crystal	symmetry	theory	density of states within about 0.2 eV of the Fermi energy [states/eV per atom]
BaIrO2	Cmcm	DFT-HSE06	0.346